amorphous InGaZnO4 with a low mass density of 4.75 g cm⁻³, O atom (bonded to 1 In, 1 Ga and 1 Zn; 3.96 Å from the defect) at an O vacancy (charge +2; the missing O was bonded to 1 In and 3 Zn; nearest metals In at 2.0 Å, Zn at 2.0 Å, Zn at 2.3 Å, Zn at 3.1 Å and Zn at 3.2 Å)
functional: r2SCAN
remark: not checked against measurements; a learned potential made the glass; without the cell's charged background, about 0.2 eV higher per unit of positive charge; with the core hole its sign may differ
O 1s binding energy shift in the initial-state approximation, relative to the O mean in the pristine film: 0.12 eV
initial-state O 1s core-level shift (CLS) from the same atom's binding energy in the pristine structure: -0.36 eV